Computed values

[rev-vdW-DF2] 2L H-MoTe2 (parallel, AbA BcB), anions in capital letters, lowest plane first, gate-doped equally from both sides, carrier distribution at 300 K, atoms not allowed to move (remark: not checked against measurements): share of the carriers on layer 1 from the bottom with 3×10¹³ holes per cm² = 0.41, share of the carriers on layer 2 from the bottom with 3×10¹³ holes per cm² = 0.59, share of the carriers on layer 1 from the bottom with 1×10¹³ holes per cm² = 0.38, share of the carriers on layer 2 from the bottom with 1×10¹³ holes per cm² = 0.62, share of the carriers on layer 1 from the bottom with 0.3×10¹³ holes per cm² = 0.37, share of the carriers on layer 2 from the bottom with 0.3×10¹³ holes per cm² = 0.63
[DFT (LDA)] a 4-layer stack of InSe in AbbA BccB CaaC AbbA stacking, sites lettered from the bottom, anions in capitals, doped by two symmetric gates, carriers at 300 K, atoms held fixed (remark: not checked against measurements): share of the carriers on layer 1 from the bottom with 3×10¹³ holes per cm² = 0.18, share of the carriers on layer 2 from the bottom with 3×10¹³ holes per cm² = 0.31, share of the carriers on layer 3 from the bottom with 3×10¹³ holes per cm² = 0.32, share of the carriers on layer 4 from the bottom with 3×10¹³ holes per cm² = 0.19, share of the carriers on layer 1 from the bottom with 1×10¹³ holes per cm² = 0.16, share of the carriers on layer 2 from the bottom with 1×10¹³ holes per cm² = 0.33